* hexagonal Zr2Ga(10-10) [#194], 16.7 Å film: DFT-LDA density of states within about 0.2 eV of the Fermi energy 1.204 states/eV per atom
* trigonal HfMoN2 [#149], Bi replacing Mo (site 3 of 3), 1 in 9: GGA-PBEsol substitution energy 5.3 eV